HSE06-D3(BJ)//r²SCAN+rVV10 gives the reaction [C4H9S]* + HfCl4 → Cl* + [C4H9S]HfCl3 at a full inhibitor layer of butanethiol (bound by BuSH + OH* → C4H9S* + H2O; 4.1 per nm²) on amorphous MoO3 with 4.1 OH per nm² (a model of molybdenum's native oxide) (1.46 nm² cell) (remark: not checked against measurements; from a constrained structure, not a true saddle; one patch of a glass that a learned potential made; the products lie above the transition state) a transition-state energy (relative to the separated reactants) of 1.13 eV.
transition-state theory on optB88-vdW//r²SCAN+rVV10 predicts that 1-hexyne adsorbed on methylated amorphous SiO2 as a model for SiOCH, with 2.8 Si–CH3 nm⁻² and 1.4 OH nm⁻² (1.45 nm² supercell) (remark: not checked against measurements; one patch of a glass that a learned potential made; the slab may have a lower form) has a Arrhenius activation energy of molecular desorption (250 °C) of 0.87 eV, a log10 of the rate constant of molecular desorption in s⁻¹ (150 °C) of 6.8, a log10 of the rate constant of molecular desorption in s⁻¹ (250 °C) of 8.8, a log10 of the rate constant of molecular desorption in s⁻¹ (350 °C) of 10.1 and a log10 of the rate constant of molecular desorption in s⁻¹ (450 °C) of 11.1.
r2SCAN gives an O atom (bonded to 2 In and 1 Ga; 3.55 Å from the defect) at an O vacancy holding one H (charge -1; as H on metal; the missing O was bonded to 2 In and 2 Zn; nearest metals Ga at 1.6 Å, In at 1.6 Å, Zn at 2.1 Å, Ga at 3.2 Å and Zn at 3.4 Å) in a-In–Ga–Zn–O with cation ratio In:Ga:Zn = 3:1:1 (remark: not checked against measurements; a learned potential made the glass; it may ionize in a larger cell; metals trap two of the electrons, and in HSE06 such forms are almost never as stable as charge +1; without the cell's charged background, about 0.2 eV higher per unit of positive charge; with the core hole its sign may differ) an initial-state O 1s binding-energy shift (relative to its element's mean in the defect-free film) of 0.20 eV and an initial-state O 1s binding-energy shift (relative to the same atom without the defect) of -0.06 eV.
rev-vdW-DF2 predicts that the SiCl4 adsorption complex on clean Cu(100) (adsorbed as the whole molecule, 0.99 per square nanometre) (remark: the same calculation in r2SCAN+rVV10 missed its lab check; at best metastable, as a reacted form is lower in r2SCAN+rVV10) has an adsorption energy (negative if bound) of -0.41 eV.
LC-ωPBE-D3(BJ)/SMD//B3LYP-D4 predicts that HF-mediated Sn–O bond scission in the SnO2 model cluster Sn(OH)3-OSn(OH)3 in water (no further explicit waters, etchant at 1 mol/L, a path on which the metal first binds the new group) (remark: this method missed its lab check; the metal has fewer neighbors than in many solids, so may react far more easily than its film; the metal may hold too few waters; ωB97M-V's barriers on metals are below measured ones; forms with a further bridge, which can be much lower, were left out) has a Gibbs energy barrier at 25 °C (largest rise from the reactants or any minimum reached first) of 64.3 kJ/mol and a log10 of the Eyring rate per bond in s⁻¹ (25 °C, 1 mol/L of etchant) of 1.5.
r²SCAN+rVV10 predicts that the 6-cation-layer brookite TiO2(100) slab in vacuum (Miller indices referred to a 9.2 × 5.4 × 5.1 Å cell, 4 H2O adsorbed per 28 Å² surface cell on each side) (remark: the same calculation in HSE06 missed its lab check; some molecules are loosely bound and turn easily; sensitive to the arrangement of H; the k-mesh can miss a band edge) has an ionisation energy (from the bulk band edge, mean of both faces) of 6.62 eV.
ωB97M-V//ωB97X-D3(BJ) predicts that bond cleavage in gaseous HfCl2I⁻ yielding HfCl2⁻ and a neutral I atom (remark: not checked against measurements; includes a large, rough spin-orbit shift) has a dissociation energy at 0 K of 3.55 eV.
r²SCAN+rVV10//rev-vdW-DF2 gives the reaction Ru(EtCp)* + O* → Ru* + cyclo[C(CH2CH3)(O)CHCHCHCH]* on Ru(0001) (remark: the same calculation in rev-vdW-DF2 missed its lab check; only an estimate, as no saddle converged) an activation barrier from the separately adsorbed reactants of 2.42 eV.
PBE0-D3(BJ) predicts that the gas-phase reaction AlH2Cl → AlH + HCl has a magnitude of the transition state's imaginary frequency of 816 cm-1, a Al-H distance in the transition state (breaking bond) of 1.746 Å, a Al-Cl distance in the transition state (breaking bond) of 2.578 Å and a Cl-H distance in the transition state (forming bond) of 1.562 Å.
r²SCAN (VASP) predicts that hafnium replacing carbon at the intrinsic stacking fault on the (111) plane in C [Fd-3m] (q = 0, with respect to the same defect in the bulk) (remark: not checked against measurements) has a site energy (0.3 Å from the fault's middle, in hexagonal stacking) of -1.038 eV, a site energy (1.8 Å from the fault's middle, in hexagonal stacking) of -0.140 eV, a site energy (2.3 Å from the fault's middle, in cubic stacking) of -0.735 eV, a site energy (3.9 Å from the fault's middle, in cubic stacking) of 0.243 eV and a site energy (10.1 Å from the fault's middle, in cubic stacking) of 0.000 eV.
HISS + transition-state theory with a kT/h prefactor gives a near-interface Si dangling bond with two C and one N back-bonds at nitrided SiO2 on 4H-SiC(11-20) (0.6 Å into the 4H-SiC from interface 2, total charge 0, reaction: Si• + H2O → Si-OH + H) (remark: one path at one site in one model; the bonds that change differ from those named; an end point may not be fully relaxed; not checked against measurements) a log10 of the zero-point-corrected reverse rate per second (at 125 °C) of 0.1 and a log10 of the zero-point-corrected reverse rate per second (at 400 °C) of 5.6.
PW6B95-D3(BJ)//ωB97X-D3(BJ) gives the exchange reaction Rh(CH2CHCH2)3(g) + Al(CH3)2Cl(g) → Rh(CH2CHCH2)2Cl(g) + Al(CH2CHCH2)(CH3)2(g) (remark: not checked against measurements) a transition-state enthalpy at 298 K (relative to the separated reactants, singlet path, step 1 of 2) of 7.6 kJ/mol.
HSE06 ΔSCF on r²SCAN geometries gives the nitrogen-tin pair (N_Ge–Sn_Ge) in diamond-cubic Ge [Fd-3m] (at the measured lattice, charge +1, atom: Sn with 1 N at 2.29 Å and 3 Ge at 2.63 to 2.64 Å, part of the defect) (remark: such values missed their lab check, which had only other elements; one k-point can split like atoms by about 0.3 eV) a core-level Sn 3d binding-energy shift (relative to Sn on Ge's site at charge 0) of 0.86 eV.
r²SCAN with half a core hole predicts that an O atom (of a hydroxyl; neighbours Ga at 1.88 Å (which has 4 O), In at 2.17 Å (5 O); H at 0.977 Å; 0.98 Å from the defect) at interstitial H (charge +1; as a hydroxyl; nearest metals Ga at 2.3 Å, Zn at 2.5 Å, In at 2.6 Å, Ga at 2.8 Å and Zn at 3.4 Å) in amorphous InGaZnO4 of low density (5.24 g/cm³) (remark: such values missed their lab check; a learned potential made the glass; includes a lasting rearrangement of the glass) has a shift of the onset of the O K-edge absorption (relative to the same atom without the defect) of 2.00 eV and a shift of the centroid of the O K-edge absorption (relative to the same atom without the defect) of 1.37 eV.
B2GP-PLYP-D3(BJ)//ωB97X-D3(BJ) gives the gas-phase ion-pair formation e⁻ + MoBr5 → MoBr4⁺ + Br⁻ + e⁻ (remark: not checked against measurements) a thermochemical threshold energy at 0 K of 6.42 eV.
rev-vdW-DF2 predicts that the reaction Ti(N(CH3)2)2* → Ti(CH3NCH2)(N(CH3)2)* + H* on N/Ti-terminated TiN(100) (remark: this method missed its lab check; the barrier may be too low, as DFT didn't follow the whole path; the top lies below the separated reactants or products) has an activation barrier from the adsorbed reactant of 0.40 eV.